| Crystal | Space group | Case | Method | Remark | Lowest thermodynamically stable charge state [e] |
|---|---|---|---|---|---|
| Al7BN8 | Cm, monoclinic | Sb dopant on an Al site, ordered-alloy cell, site 4b, N coordination number 4, mean interatomic distance to these N atoms 1.90 Å | r2SCAN with HSE06 band edges | a charge may not be stable; the carriers may be the host's own | -3 |
| zinc-blende ZnSe | - | interstitial Ti | HSE06 | a lower state may be missing; a further charge may be stable; this method missed its lab check | 0.00 |